Compound  Symmetry  System  Method  V/N [Å³/atom]
RuTa5  C2/m  -  DFT (r2SCAN)  17
AlGaB3N5  R3m  at a pressure of 10 GPa  DFT (PBEsol)  8
Mo2WSe2Te4  P3m1  (0001) in-plane biaxial strain of -2%  r²SCAN+rVV10  24
Bi3Pb2Zn2As  C2  -  hybrid DFT (HSE06)  34
Ga4Al4TeSe7  P3m1  -1% uniaxial strain along [11-20]  rVV10  26
SrPtSi3  I4mm  -  DFT (PBEsol)  18
LiLaRhSb  F-43m  -  optB88-vdW  21
Ta2V2WCr  P4mm  -  hybrid DFT (HSE06)  15
W4MoTa3  Cmmm  -  PET-MAD-S 1.6 (machine-learned potential)  17
Zn3CaSSe3  P3m1  -  DFT (r2SCAN)  25
CoIrNb  P6_3/mmc  at a pressure of 4 GPa  DFT (LDA)  13
AgAlSeS  P3m1  -  SevenNet-0 (machine-learned potential)  20